DFT results

Q: What does r²SCAN give for Ag2Co8Nb5Ti (P2/m, no. 10) (remark: doubtful)?
A: The formation energy is -0.04 eV/atom.

Q: What does r²SCAN give for Zr2Hf2C2SO (P2/m, no. 10)?
A: The formation energy is -1.73 eV/atom.

Task: estimate the HSE06 result for Cu2LaP2 (P-3m1, no. 164) (remark: doubtful: it includes the strain energy of another functional's geometry).
Answer: formation energy -0.76 eV/atom

Q: What does r²SCAN give for Hf3Cd2MgN6 (P31m, no. 157)?
A: The formation energy is -1.17 eV/atom.

Q: What does optB88-vdW give for InPd2RuMg3Ge2 (Amm2, no. 38) (remark: doubtful: it includes the strain energy of another functional's geometry)?
A: The formation energy is -0.43 eV/atom.

Q: What does HSE06 give for CdMg5Se6 (C2/m, no. 12)?
A: The formation energy is -1.26 eV/atom.

Q: What does r²SCAN+rVV10 give for TaNbSnO6 (Cm) (remark: doubtful: it includes the strain energy of another functional's geometry)?
A: The formation energy is -2.58 eV/atom.

Task: estimate the WC result for AgCaBa4 (P4/mmm, no. 123) (remark: doubtful: it includes the strain energy of another functional's geometry).
Answer: formation energy 0.04 eV/atom

Q: What does revTPSS give for Ba3ZrRu2O9 (P63/mmc) (remark: doubtful: it includes the strain energy of another functional's geometry)?
A: The formation energy is -2.36 eV/atom.

Q: What does MACE-MPA-0 (machine-learned potential) give for Co8Rh5Ir (C2, no. 5)?
A: The formation energy is 0.06 eV/atom.

Task: estimate the PBEsol result for PtCoW (Imm2, no. 44).
Answer: formation energy -0.18 eV/atom

Q: What does LDA give for AlCu4Sc5 (P4/mmm, no. 123) (remark: doubtful: it includes the strain energy of another functional's geometry)?
A: The formation energy is -0.30 eV/atom.